Relaxed structures from a DFT study of the aqueous oxidation of the Ga-P bond of Ga(OH)2(H2O)-PH2 (a cluster model of GaP) by Br2; 3 further explicit waters, multistep oxidation

They can include metastable forms and fragments. Learned potentials proposed many of the starting structures.

An intermediate (2 Br, 1 Ga, 12 H, 6 O and 1 P atoms, singlet), relaxed in B3LYP-D4 in a continuum of water:
22
pbc="F F F"
O -0.201 1.51 1.142
Ga 0.628 -0.1 0.617
O 2.534 0.605 0.887
O 0.656 0.568 -1.315
P -1.903 -1.189 -0.19
Br -3.256 -0.575 1.638
Br -0.582 -2.115 -2.667
O -1.111 2.518 -1.113
O 1.544 -1.753 -0.276
O 0.497 -1.195 2.121
H -0.745 1.386 1.933
H 2.577 1.566 1.036
H 0.354 -0.11 -1.965
H 0.027 1.346 -1.417
H -2.289 -2.543 -0.162
H -2.819 -0.729 -1.156
H -0.908 2.312 -0.157
H -0.797 3.423 -1.262
H 1.045 -2.104 -1.056
H 1.583 -2.482 0.367
H 0.003 -0.751 2.825
H 3.164 0.413 0.17

An intermediate (2 Br, 1 Ga, 12 H, 6 O and 1 P atoms, singlet), relaxed in B3LYP-D4 in a continuum of water:
22
pbc="F F F"
O 2.35 -0.96 -0.426
Ga 0.772 -0.353 0.36
O -0.976 0.036 0.947
O 1.351 1.618 0.43
P 0.086 -3.097 0.733
Br 1.511 -1.075 2.748
Br -0.959 -4.535 -0.74
O -1.426 1.825 -2.175
O -1.123 2.619 0.415
O 0.014 -0.293 -1.551
H 2.968 -1.26 0.256
H -1.065 -0.186 1.885
H 1.947 1.884 -0.29
H 0.562 2.224 0.405
H 1.163 -3.95 1.064
H -0.716 -3.4 1.857
H -1.464 2.267 -1.294
H -2.345 1.603 -2.391
H -1.259 1.684 0.749
H -1.545 3.218 1.049
H 0.711 -0.368 -2.222
H -0.556 0.498 -1.808

The products' complex (2 Br, 1 Ga, 12 H, 6 O and 1 P atoms, singlet), relaxed in B3LYP-D4 in a continuum of water:
22
pbc="F F F"
O -1.29 -1.83 2.406
Ga -0.31 1.466 0.824
O -1.583 0.154 0.593
O 1.362 0.527 0.802
P -1.016 0.161 -3.286
Br -0.43 2.484 2.952
Br -0.211 3.046 -0.926
O 2.248 -0.276 -1.47
O 0.482 0.092 -3.453
O 1.386 -1.456 2.456
H -1.746 -1.58 3.224
H -1.585 1.385 -3.679
H 1.703 0.209 -0.11
H 3.035 0.233 -1.719
H -1.464 -0.033 -1.969
H -1.712 -0.8 -4.042
H 1.593 -0.126 -2.204
H -2.478 0.515 0.501
H 0.412 -1.643 2.543
H -1.483 -1.095 1.765
H 1.411 -0.256 1.455
H 1.677 -1.176 3.337
